Calculated properties

With optB86b-vdW, we obtain for a bilayer of GaSe-type GaInSe2 (Se-In-Ga-Se from the bottom) on ZrSe2 sliding from AbC AccA to AbC BaaB stacking (sites lettered from the bottom, anions in capitals, strained to a common lattice) (remark: not checked against measurements) a lattice constant of 3.826 Å, a change in electrostatic potential difference across the slab (vacuum above minus vacuum below) of -84.9 mV and a 2D switchable OOP polarization (half the absolute change in dipole moment per area) of 0.376 pC/m. With rev-vdW-DF2, we obtain for a 5-layer stack of InSe in AbbA BccB AbbA BccB CaaC stacking (sites lettered from the bottom, anions in capitals) (remark: not checked against measurements) a lattice constant a (taken from the isolated layer and kept fixed) of 4.035 Å, a dipole potential step (upper vacuum relative to lower vacuum) of -12.7 mV and an out-of-plane dipole moment per unit area P_2D (positive upward) of -0.112 pC/m. Calculations on a parallel bilayer of CdI2-type ZnBr2 on ZrS2 sliding from AbC AbC to AbC BcA stacking (sites lettered from the bottom, anions in capitals, strained to a common lattice) with optB86b-vdW (remark: not checked against measurements) yield a lattice constant of 3.684 Å, a change in electrostatic potential difference across the slab (vacuum above minus vacuum below) of -38.5 mV and a 2D switchable OOP polarization (half the absolute change in dipole moment per area) of 0.170 pC/m. With rev-vdW-DF2, we obtain for an antiparallel bilayer of CdI2-type ZnI2 sliding from AbC AcB to AbC BaC stacking (sites lettered from the bottom, anions in capitals) (remark: not checked against measurements) a lattice constant a (taken from the isolated layer and kept fixed) of 4.040 Å, a change in electrostatic potential difference across the slab (vacuum above minus vacuum below) of -17.5 mV, a 2D switchable OOP polarization (half the absolute change in dipole moment per area) of 0.078 pC/m, a monolayer 2D elastic constant C11 of 34.8 N/m and a monolayer 2D elastic constant C12 of 14.6 N/m. With DFT (LDA), we obtain for a parallel bilayer of WSi2N4 sliding from AbBcBbA BcCaCcB to AbBcBbA CaAbAaC stacking (under a vertical pressure of 8 GPa, sites lettered from the bottom, anions in capitals) (remark: not checked against measurements) a lattice constant a (taken from the isolated layer and kept fixed) of 2.885 Å, a change in electrostatic potential difference across the slab (vacuum above minus vacuum below) of -799.1 mV, a 2D switchable OOP polarization (half the absolute change in dipole moment per area) of 3.538 pC/m, an energy barrier to lateral sliding of the layers of 39.85 meV per unit cell, an areal sliding energy barrier of 5.529 meV/Å^2 and a maximum lateral force per unit area during interlayer sliding of 1656 MPa. With rev-vdW-DF2, we obtain for monolayer CdCl$_{2}$ sliding on monolayer ZrSe$_{2}$ from the antiparallel AbC AcB to the antiparallel AbC BaC configuration (sites lettered from the bottom, anions in capitals, strained to a common lattice) (remark: not checked against measurements) a lattice constant of 3.790 Å, a change in electrostatic potential difference across the slab (vacuum above minus vacuum below) of -36.1 mV and a 2D switchable OOP polarization (half the absolute change in dipole moment per area) of 0.160 pC/m. With rev-vdW-DF2, we obtain for a bilayer of α-In2Se3-type In2Te3 (fourfold side down) sliding from AbBcA BcCaB to AbBcA CaAbC stacking (sites lettered from the bottom, anions in capitals) (remark: not checked against measurements; a layer's own planes slip at some shifts, so it may keep its form only by symmetry) a lattice constant a (taken from the isolated layer and kept fixed) of 4.347 Å. Calculations on a bilayer of H-MoSTe (Te-Mo-S from the bottom) on H-MoSTe (S-Mo-Te from the bottom) sliding from AbA BaB to AbA CbC stacking (sites lettered from the bottom, anions in capitals) with rev-vdW-DF2 (remark: not checked against measurements) yield a lattice constant a (taken from the isolated layer and kept fixed) of 3.342 Å. Calculations on single-layer AgInP$_{2}$Se$_{6}$ with the CuInP$_{2}$S$_{6}$ structure (relaxed from a polar start, dipole pointing down) with DFT (LDA) (remark: not checked against measurements) yield a lattice constant of 6.376 Å, a distance between the top and bottom atomic planes of 3.48 Å, an out-of-plane dipole moment per unit area P_2D (positive upward) of -0.040 pC/m and a V(top vacuum) − V(bottom vacuum) of -0.004 V. Calculations on a 3-layer stack of α-In2Se3-type In2S3 (fourfold side down) in AbBcA BcCaB CaAbC stacking (sites lettered from the bottom, anions in capitals) with rev-vdW-DF2 (remark: not checked against measurements) yield a lattice constant a (taken from the isolated layer and kept fixed) of 3.891 Å. Calculations on a bilayer of ZrSSe (S-Zr-Se from the bottom) sliding from AbC AcB to AbC BaC stacking (sites lettered from the bottom, anions in capitals) with rev-vdW-DF2 (remark: not checked against measurements) yield a lattice constant a (taken from the isolated layer and kept fixed) of 3.713 Å, a change in electrostatic potential difference across the slab (vacuum above minus vacuum below) of -113.7 mV and a 2D switchable OOP polarization (half the absolute change in dipole moment per area) of 0.503 pC/m. Calculations on a bilayer of GaSe-type In2SSe (S-In-In-Se from the bottom) sliding from AbbA BaaB to AbbA CbbC stacking (sites lettered from the bottom, anions in capitals) with optB86b-vdW (remark: not checked against measurements) yield a lattice constant a (taken from the isolated layer and kept fixed) of 3.945 Å, a change in electrostatic potential difference across the slab (vacuum above minus vacuum below) of 11.3 mV and a 2D switchable OOP polarization (half the absolute change in dipole moment per area) of 0.050 pC/m. Calculations on a bilayer of boron phosphide on WSSe (Se-W-S from the bottom) sliding from AbA Bc to AbA Ca stacking (sites lettered from the bottom, anions in capitals, strained to a common lattice) with DFT (LDA) (remark: not checked against measurements) yield a lattice constant of 3.186 Å. Calculations on a parallel bilayer of GaSe-type InS on ZrSe2 sliding from AbC AbbA to AbC BccB stacking (sites lettered from the bottom, anions in capitals, strained to a common lattice) with DFT (LDA) (remark: not checked against measurements) yield a lattice constant of 3.757 Å, a change in electrostatic potential difference across the slab (vacuum above minus vacuum below) of -37.3 mV, a 2D switchable OOP polarization (half the absolute change in dipole moment per area) of 0.165 pC/m, an interlayer sliding barrier for sliding away from AbC AbbA stacking of 33.28 meV per unit cell, an energy barrier per interface area for sliding out of AbC AbbA stacking of 2.723 meV/Å^2 and a sliding barrier out of AbC BccB stacking of 4.91 meV per unit cell. With optB86b-vdW, we obtain for a 6-layer stack of BN in Ab Bc Ab Ca Ab Bc stacking (sites lettered from the bottom, anions in capitals) (remark: not checked against measurements) a lattice constant a (taken from the isolated layer and kept fixed) of 2.510 Å, a dipole potential step (upper vacuum relative to lower vacuum) of 138.8 mV and an out-of-plane dipole moment per unit area P_2D (positive upward) of 1.229 pC/m. Calculations on a CuInP2S6-type monolayer of CuInP2Se6 (at -1% biaxial strain, relaxed from a polar start, dipole pointing up) with DFT-PBEsol (remark: not checked against measurements) yield a lattice constant of 6.303 Å, a distance between the top and bottom atomic planes of 3.50 Å, an out-of-plane dipole moment per unit area P_2D (positive upward) of 2.83 pC/m, a V(top vacuum) − V(bottom vacuum) of 0.319 V and a mean in-plane 2D stress, tensile-positive convention of -0.92 N/m. Calculations on MoSSe bilayer undergoing AbA BcB → AbA CaC interlayer sliding, layers S-Mo-Se (lower) and Se-Mo-S (upper) counted from the bottom (at -4% biaxial strain, sites lettered from the bottom, anions in capitals) with optB86b-vdW (remark: not checked against measurements) yield a strained lattice constant a (fixed at the isolated layer's value at this strain) of 3.096 Å, a change in electrostatic potential difference across the slab (vacuum above minus vacuum below) of 42.4 mV, a 2D switchable OOP polarization (half the absolute change in dipole moment per area) of 0.188 pC/m, a monolayer 2D elastic constant C11 of 172.1 N/m and a monolayer 2D elastic constant C12 of 35.6 N/m. With r²SCAN+rVV10, we obtain for a 6-layer stack of WS2 in AbA BcB CaC BcB AbA BcB stacking (sites lettered from the bottom, anions in capitals) a lattice constant a (taken from the isolated layer and kept fixed) of 3.173 Å, a dipole potential step (upper vacuum relative to lower vacuum) of -52.4 mV and an out-of-plane dipole moment per unit area P_2D (positive upward) of -0.464 pC/m. Calculations on a parallel GaS bilayer along the AbbA BccB → AbbA CaaC sliding path (at -2% biaxial strain, sites lettered from the bottom, anions in capitals) with r²SCAN+rVV10 (remark: not checked against measurements) yield a strained lattice constant a (fixed at the isolated layer's value at this strain) of 3.505 Å, a change in electrostatic potential difference across the slab (vacuum above minus vacuum below) of 24.7 mV, a 2D switchable OOP polarization (half the absolute change in dipole moment per area) of 0.109 pC/m, an interlayer binding energy E$_{b}$ of 15.62 meV/Å^2, an energy barrier to lateral sliding of the layers of 11.73 meV per unit cell and an areal sliding energy barrier of 1.103 meV/Å^2. Calculations on few-layer MoSe$_{2}$ (N = 5) with AbA BcB CaC BcB CaC stacking (sites lettered from the bottom, anions in capitals) with rev-vdW-DF2 (remark: not checked against measurements) yield a lattice constant a (taken from the isolated layer and kept fixed) of 3.294 Å, a dipole potential step (upper vacuum relative to lower vacuum) of -109.4 mV and an out-of-plane dipole moment per unit area P_2D (positive upward) of -0.969 pC/m.